Calculated properties

compound	symmetry	case	theory	result	measured
FeCo3Si2	Cm	Cm order with 38% unlike pairs	PET-OMat-S (machine-learned potential)	E$_{form}$ -0.39 eV atom⁻¹	-
Nb2AlC MAX phase	P63/mmc	+1.2% uniaxial strain along [11-20]	r²SCAN	electronic density of states near the Fermi level (within about 0.2 eV) 0.374 states/eV per atom; energy relative to the unstrained structure 1.782 meV atom⁻¹; applied uniaxial stress (σ > 0 for tension) 3.135 GPa	-
MnCo4Ge6	I-42m	-	r²SCAN	elastic stiffness c13 89.94 GPa; elastic stiffness c33 267.8 GPa; elastic stiffness c44 85.67 GPa; largest on-site spin moment 4.363 μB; ν$_{VRH}$ 0.286; longitudinal acoustic velocity (polycrystalline average) 5.646 km/s	-
ordered Hg$_{0.5}$Mg$_{0.5}$Se	Cmc2$_{1}$	-	PBEsol	harmonic mean of the directional hole effective masses 0.553 m0	-
Ga1 Pd2 Sb1 Ti2	Ama2	-	r²SCAN	longest Ti bond length in the first coordination shell 3.108 Å	-
C$_{20}$H$_{28}$F$_{2}$O$_{4}$	P2$_{1}$/c	-	r2SCAN+D3(BJ)	E$_{form}$ -0.34 eV atom⁻¹	-
beta-ytterbium orthoborate	-	-	r²SCAN	strong-absorption onset (α = 10 μm⁻¹) 7.173 eV; reflectance at 589 nm 8.086 %; refractive index at a wavelength of 589 nm 1.795; extinction coefficient k at 589 nm 0.000; refractive index at a wavelength of 193 nm 2.161; extinction coefficient k at 193 nm 0.013	YbBO3 (phase not stated): refractive index 1.822 (at 589 nm, greatest principal value)
ordered Cd$_{0.75}$Zn$_{0.25}$S	R$\bar{3}$m	-	HSE06	E$_{form}$ -0.64 eV atom⁻¹	-